Computed values

Crystal  Symmetry  System  Theory  Remark  Result  measured
Ne–Ru pair (neutral atoms, isolated)  -  ΔE = E_pair − ΣE_atom, lowest electronic state identified  scalar-relativistic MP2  not checked against measurements  interaction energy at a separation of 0.25 Å 5123.9 eV; interaction energy at a separation of 0.3 Å 3333.9 eV; interaction energy at a separation of 0.35 Å 2281.1 eV; interaction energy at a separation of 0.4 Å 1629.0 eV; interaction energy at a separation of 0.45 Å 1194.6 eV; interaction energy at a separation of 0.5 Å 877.8 eV  -
ionizing electron–GeH2(NH2)2 collision in the gas phase that yields the GeH2(NH2) cation, a neutral NH2 fragment and 2 free electrons  -  -  PBE0-D3(BJ)//ωB97X-D3(BJ)  not checked against measurements  thermochemical reaction threshold ΔE(0 K) 10.34 eV  -
gallium mononitride  -  Hf_Ga defect, net charge +1 e  r2SCAN  such values missed their lab check  initial-state ΔEB(N 1s) w.r.t. perfect crystal (avg. of 3 atoms at r = 2.0 Å from defect center, lower-valued of 2 site types at this r) 0.37 eV; N 1s BE shift vs. defect-free bulk in the initial-state approximation (single atom 2.0 Å from the defect centre, higher-valued of 2 environments at this distance) 0.44 eV; N 1s binding energy shift relative to defect-free bulk in the initial-state approximation (single atom 3.1 Å from the defect centre) 0.58 eV  -
N–Kr pair (neutral atoms, isolated)  -  lowest-energy state found, μ > 0 for Kr(δ+) polarity  scalar-relativistic r²SCAN  -  dipole at 1.5 Å internuclear separation 3.34 D; dipole at 1.6 Å internuclear separation 3.38 D; dipole at 1.8 Å internuclear separation 3.25 D; dipole at 2 Å internuclear separation 1.15 D; dipole at 2.2 Å internuclear separation 0.87 D; dipole at 2.4 Å internuclear separation 0.57 D  -
diamond-cubic Ge  Fd-3m  S on Ge's site, net spin 1 μB at charge +1 and 0 μB at charge 0  DD-r²SCAN  it has rearranged away from the named sites  charge-state transition level (+/0) referenced to the VBM 0.42 eV; charge-state transition level (+/0) under the CBM 0.28 eV  Ge (Fd-3m): defect level below the conduction band = 0.3 eV (for S, donor (+/0), substitutional)
o-hafnium(IV) oxide  Pca21, No. 29  Ru_i defect, at the energy minimum of the migration path  HSE06  a rival form or path lies close; a doubtful electronic state; not checked against measurements  lowest eigenvalue of the elastic dipole tensor in charge state +2, with the Fermi level at the VBM (positive for lattice expansion) 20.4 eV; intermediate principal value of the elastic dipole tensor (positive = expansive) for charge state +2, Fermi level at the VBM 23.7 eV; maximum eigenvalue of the elastic dipole tensor Pij for q = +2 and EF = E_VBM (positive = expansive) 40.9 eV  -
In-Ga-Zn oxide (amorphous, 1:3:6 metal atomic ratio)  -  Zn atom (neighbours O at 1.97, 1.99, 2.00 and 2.03 Å; nearest metal Zn at 2.82 Å; 2.4 Å from the defect) at an O vacancy (charge +1; the missing O was bonded to 2 Ga and 1 Zn; nearest metals Ga at 1.1 Å, Ga at 2.1 Å, Zn at 2.4 Å, Zn at 3.1 Å and Zn at 3.6 Å)  LAK on r²SCAN geometries  a learned potential made the glass; this form is never the stable one in HSE06  local s spin magnetization inside the PAW sphere -0.002 electrons; atomic p spin population (PAW sphere) -0.002 electrons; d spin density integrated over the atom's PAW sphere 0.001 electrons  -
Zr3Cu4Si6  I4/mmm, No. 139  r2SCAN-relaxed structure  LAK + Boltzmann transport with a constant mean free path  the same calculation in r2SCAN missed its lab check; so anisotropic that a polycrystal's value can lie far from the mean  ordinary low-field Hall coefficient RH for B ∥ a at 295 K (negative for electrons) 6.16 ×10⁻¹⁰ m³/C; low-field ordinary Hall coeff. (295 K, B ∥ c, n-type negative) 1.64 ×10⁻¹⁰ m³/C; direction-averaged ordinary low-field Hall coefficient RH at 295 K (negative for electrons) 4.65 ×10⁻¹⁰ m³/C  -